DFT results

Crystal & System & Method & Remark & Result \\
\hline
C substituting for Si close to the interface between Al₂O₃ and 4H-SiC(0001) & 3.4 Å into 4H-SiC from interface 1 (Si face, (0001), 4H-SiC/Al₂O₃), site bonded to 4 C & DFT-HSE06 & one site in one model; this method missed its lab check & effective U for charge state 0 3.96 eV; effective U for charge state -1 -0.49 eV \\
V_Ga close to the coherent Al₀.₅Ga₀.₅N/GaN(0001) heterointerface, Al₀.₅Ga₀.₅N strained to GaN & 4.1 Å deep on the Al₀.₅Ga₀.₅N side of interface 1 with Ga-polar (0001) GaN, 4 N neighbours & TASK & one site in one model; the same calculation in HSE06 missed its lab check & effective U for charge state -1 0.46 eV; effective U for charge state -2 0.34 eV \\
O vacancy near the interface of amorphous Al₂O₃ on monolayer MoS₂ & 6.2 Å deep in the a-Al₂O₃ layer measured from interface 1, bonded to 3 Al & HISS & one site in one model; a nearby site is lower; a lower state of another sort isn't counted; includes a wider rearrangement of the stack; not converged with the cell's size; a lower structure may be missing; the same calculation in HSE06 missed its lab check & effective U for charge state +1 -0.89 eV \\
V_P close to the coherent In₀.₅Ga₀.₅P/GaAs(001) heterointerface, In₀.₅Ga₀.₅P strained to GaAs & depth in In₀.₅Ga₀.₅P = 3.5 Å relative to interface 1, first-shell neighbours 2×Ga, 2×In & DFT-HSE06 & one site in one model; this method missed its lab check & effective U for charge state 0 0.02 eV \\
near-interface Si vacancy in Al₂O₃/Si(001) & Si side of interface 1 (upper Si(001) face adjoining Al₂O₃), depth 8.6 Å, site with 4 Si neighbors & HISS & one site in one model; a nearby site is lower; a lower state of another sort isn't counted; the same calculation in HSE06 missed its lab check & effective U for charge state +1 0.70 eV \\
interstitial Si near the interface of Si4O5N2 on Si(001) & on the amorphous Si₄O₅N₂ side of interface 1 at 0.3 Å, 1 N + 3 Si neighbours in the +2 state and 1 O + 2 Si in the -2 state & DFT-r2SCAN & one site in one model; includes a wider rearrangement of the stack; the defect moves or rebonds away from this site; not converged with the cell's size; the same calculation in HSE06 missed its lab check & effective U for charge state +1 -1.31 eV \\
extra Cu atom at an interstitial site near the SiO₂/Si₃N₄ interface & 0.5 Å into the amorphous SiO2 from interface 2, bonded to 2 N + 2 O at charge +2, bonded to 1 N + 1 O + 2 Si at charge -1 & HISS & one site in one model; its depth differs with its charge; the same calculation in HSE06 missed its lab check & effective U for charge state +1 4.24 eV \\
Ge monovacancy in the vicinity of the Si₀.₇₅Ge₀.₂₅(110)/SiO₂ interface with Si₀.₇₅Ge₀.₂₅ epitaxially strained to Si & distance from interface 1 into Si₀.₇₅Ge₀.₂₅ = 2.8 Å, 4 bonds to Si & DFT-r2SCAN & one site in one model; a nearby site is lower; a lower state of another sort isn't counted; includes a wider rearrangement of the stack; not converged with the cell's size; the same calculation in HSE06 missed its lab check & effective U for charge state 0 0.80 eV; effective U for charge state -1 0.41 eV \\
near-interfacial O_i defect in an a-Al₂O₃/a-SiO₂ stack & interface 2, 0.7 Å inside the a-SiO₂, the +1 charge state binding to 1 Al and 1 Si, the -2 state to 1 Al and 1 Si & DFT-HSE06 & one site in one model; the defect moves or rebonds away from this site; its depth differs with its charge; this method missed its lab check & effective U for charge state 0 1.55 eV; effective U for charge state -1 0.27 eV \\
interstitial H near the interface of SiO2 on Si0.5Ge0.5(001) strained to Si & 1.1 Å into the amorphous SiO2 from interface 2, bonded to 2 Si at charge +1, bonded to 1 Si at charge -1 & DFT-HSE06 & one site in one model; its rebonding leaves an atom further out short of a bond; its depth differs with its charge; this method missed its lab check & effective U for charge state 0 0.10 eV \\
As-vacancy defect near the interface of pseudomorphically strained In₀.₅Al₀.₅As on In₀.₅Ga₀.₅As(001) & depth in In₀.₅Ga₀.₅As = 3.7 Å relative to interface 1, first-shell neighbours 2×Ga, 2×In & HISS & one site in one model; not converged with the cell's size; the same calculation in HSE06 missed its lab check & effective U for charge state 0 -0.02 eV; effective U for charge state -1 0.46 eV \\
nitrogen substituting for oxygen in amorphous gallium zinc oxide with Ga:Zn = 1:2 & first shell of the O site before the defect is introduced: Ga at 1.77 Å, Zn at 1.90 and 1.96 Å & DFT-HSE06 & a learned potential made the glass; not checked against measurements, and a related check on crystals missed; a single hole may be bound too weakly; one site in one model & effective electron correlation energy (U) 0.12 eV \\
single oxygen vacancy near the interface between (100)-oriented orthorhombic HfO₂ and the amorphous Al₂O₃ beneath it & depth 0.8 Å into o-HfO₂ measured from interface 1, 1 Al + 2 Hf coordination & DFT-r2SCAN & one site in one model; the same calculation in HSE06 missed its lab check & effective U for charge state +1 0.22 eV \\
interstitial H near the Si(001)/HfSiO₄ interface & 0.1 Å into the Si from interface 1, the upper (001) face of Si against HfSiO4, bonded to 1 O at charge +1, bonded to 1 Si at charge -1 & DFT-HSE06 & one site in one model; includes a wider rearrangement of the stack; its rebonding leaves an atom further out short of a bond; not converged with the cell's size; its depth differs with its charge; this method missed its lab check & effective U for charge state 0 -1.78 eV \\
a Ga vacancy near the interface of HfO2 on GaN(0001) & 4.2 Å into the GaN from interface 2, the N face, (000-1), of GaN against HfO2, at a site bonded to 4 N & DFT-HSE06 & one site in one model; the defect moves or rebonds away from this site; includes a wider rearrangement of the stack; this method missed its lab check & effective U for charge state +2 -0.17 eV \\
Al on Zr's site near the interface of amorphous ZrO2 on amorphous Al2O3 & 2.7 Å into the amorphous ZrO2 from interface 1, at a site bonded to 8 O & DFT-r2SCAN & one site in one model; includes a wider rearrangement of the stack; involves a charge at which the stack's own anions bond to each other; not converged with the cell's size; the same calculation in HSE06 missed its lab check & effective U for charge state 0 -0.52 eV \\